V2Si4O11 in P-1, at 600 K; r2SCAN+U; lattice thermal conductivity (a): 2.4 W/(m K); lattice thermal conductivity (b): 1.7 W/(m K); lattice thermal conductivity (c): 2.1 W/(m K)
hexagonal Ag1 In3 Pd2 Y3 in P-62m; r²SCAN; plasma energy (a): 2.8 eV; plasma energy (c): 4.9 eV
Pr(OH)3 in P63/m, electrons; HSE; Seebeck coefficient at 600 K (doping 1e+18 per cm³): -513 μV/K; Seebeck coefficient at 600 K (doping 1e+19 per cm³): -317 μV/K; Seebeck coefficient at 600 K (doping 1e+20 per cm³): -139 μV/K; Seebeck coefficient at 600 K (doping 1e+21 per cm³): -36 μV/K
InAlTe2 in I4/mcm; HSE06 + SOC; undoped Seebeck coefficient (300 K): 99 μV/K; undoped Seebeck coefficient (600 K): 56 μV/K; undoped Seebeck coefficient (900 K): 26 μV/K
Sr6CaHf(BO3)6 in R-3, at 300 K; r²SCAN; lattice thermal conductivity within one 100 nm grain (a): 1.1 W/(m K); lattice thermal conductivity within one 100 nm grain (b): 1.1 W/(m K); lattice thermal conductivity within one 100 nm grain (c): 1.4 W/(m K)
Ba3In(BO3)3 in R-3; r²SCAN; strongest infrared line: 1183 cm-1; strongest infrared line's intensity: 3771 km/mol; total infrared intensity: 11913 km/mol; highest polar longitudinal frequency: 1313 cm-1
orthorhombic MgB12C2; r²SCAN; strongest Raman line: 1024 cm-1; strongest Raman line percent of area: 38; strongest Raman line efficiency: 1000 ×10⁻⁹ per cm per sr; total Raman efficiency: 2600 ×10⁻⁹ per cm per sr; mean electronic permittivity: 7.39
monoclinic ordered CaSe0.2S0.8 in C2/m; r²SCAN; static permittivity: 10.9
defect chalcopyrite ZnGa2Te4 in I-4, calculated at 300 K; r2SCAN+rVV10; frequency below which heat is carried (50%): 33 cm-1; frequency below which heat is carried (90%): 68 cm-1
triclinic Li4 O5 W1 in P-1; r²SCAN; rms displacement along one axis at 298 K (Li): 0.125 Å; rms displacement along one axis at 298 K (W): 0.067 Å; rms displacement along one axis at 298 K (O): 0.080 Å
α-OsP4 in P2_1/c, calculated at 600 K; r²SCAN; cubic forces at classical thermal displacements percent of harmonic: 16; four phonon percent of heat carrying phonons scattering: 4; tunnelling percent of conductivity: 2
orthorhombic O3 Rh1 Y1 in Pnma; r²SCAN; highest polar longitudinal frequency: 655 cm-1
orthorhombic B4 Ba1 O7 in Pmn2_1; r²SCAN; rms displacement at 298 K (Ba, a): 0.069 Å; rms displacement at 298 K (Ba, b): 0.069 Å; rms displacement at 298 K (Ba, c): 0.067 Å; rms displacement at 298 K (B, a): 0.058 Å; rms displacement at 298 K (B, b): 0.059 Å; rms displacement at 298 K (B, c): 0.059 Å
Ga2S3 in Cmc21, at 300 K; r2SCAN+rVV10; lattice thermal conductivity: 3.0 W/(m K); isotopically pure lattice thermal conductivity: 3.0 W/(m K); lattice thermal conductivity in 100 nm grains: 2.0 W/(m K); lattice thermal diffusivity: 1.6 mm²/s; isochoric heat capacity: 1.85 MJ/(m³ K); heat capacity weighted anharmonic linewidth percent of frequency: 3.4
trigonal O6 Te1 Ti1 Zn1 in P-31c, holes; r2SCAN + SOC (remark: The holes are so heavy that they may hop rather than move in bands, which the calculation assumes); Seebeck coefficient at 300 K (doping 1e+18 per cm³): 822 μV/K; Seebeck coefficient at 300 K (doping 1e+19 per cm³): 623 μV/K; Seebeck coefficient at 300 K (doping 1e+20 per cm³): 425 μV/K; Seebeck coefficient at 300 K (doping 1e+21 per cm³): 224 μV/K
trigonal Cr1 Fe1 Ir1 O6 in P-31c, calculated at 300 K; r2SCAN+U; cubic forces at classical thermal displacements percent of harmonic: 16; four phonon percent of heat carrying phonons scattering: 3; tunnelling percent of conductivity: 6